{"formula": "Bi2NiGeO6", "sg": "R3", "xc": "r²SCAN", "K_0 [GPa]": 122}
{"formula": "Ca3Cr2O8", "sg": "R-3c", "xc": "r²SCAN", "K_0 [GPa]": 92}
{"formula": "ordered Hf0.5Zr0.5Br4", "sg": "P2", "xc": "r²SCAN", "K_0 [GPa]": 7}
{"formula": "PaSnGe", "sg": "Cmcm", "xc": "GGA-PBEsol", "K_0 [GPa]": 101}
{"formula": "Ba2(AsO4)Cl", "sg": "Pbcm", "xc": "r²SCAN", "K_0 [GPa]": 44}
{"formula": "Bi2BeTa2O9", "sg": "Cc", "xc": "r²SCAN", "K_0 [GPa]": 120}
{"formula": "CuInZrSe3", "sg": "Cmcm", "xc": "r2SCAN+rVV10", "K_0 [GPa]": 42}
{"formula": "Pt3In2", "sg": "Pnma", "xc": "r²SCAN", "K_0 [GPa]": 162}
{"formula": "Li2La8Si6O24(O2)", "sg": "P-3", "xc": "r²SCAN", "K_0 [GPa]": 90}
{"formula": "LuZr2As3", "sg": "Fmmm", "xc": "r²SCAN", "K_0 [GPa]": 110}
{"formula": "IrBiSb", "sg": "P21/c", "xc": "r²SCAN", "K_0 [GPa]": 115}
{"formula": "SrHf6N4S4", "sg": "P2/m", "xc": "r²SCAN", "K_0 [GPa]": 122}
{"formula": "Rb2CuI3", "sg": "Pnma", "xc": "r²SCAN", "K_0 [GPa]": 14}
{"formula": "Li2Y14IrO14I7Br12", "sg": "P-1", "xc": "r²SCAN", "K_0 [GPa]": 30}
{"formula": "Pb3BiTe4", "sg": "Pm-3m", "xc": "r2SCAN+rVV10", "K_0 [GPa]": 46}
{"formula": "GdPaO4", "sg": "P4/mmm", "xc": "r²SCAN", "K_0 [GPa]": 208}
{"formula": "K6Bi2O", "sg": "C2/c", "xc": "r2SCAN+rVV10", "K_0 [GPa]": 15}
{"formula": "GaTi2VO8", "sg": "Pmma", "xc": "r2SCAN+rVV10", "K_0 [GPa]": 184}
{"formula": "Bi2HfO4S", "sg": "P4/mmm", "xc": "r²SCAN", "K_0 [GPa]": 130}
{"formula": "ordered Sr0.5Ca0.5Be2Al2N4", "sg": "P4/m", "xc": "r²SCAN", "K_0 [GPa]": 178}
{"formula": "W18TcS35", "sg": "P3m1", "xc": "r2SCAN+rVV10", "K_0 [GPa]": 63}
{"formula": "SrCoAl4", "sg": "Pmma", "xc": "r²SCAN", "K_0 [GPa]": 63}
{"formula": "MgPTe3", "sg": "R-3", "xc": "r2SCAN+rVV10", "K_0 [GPa]": 24}
{"formula": "SrLaZnSbO6", "sg": "Pc", "xc": "r²SCAN", "K_0 [GPa]": 147}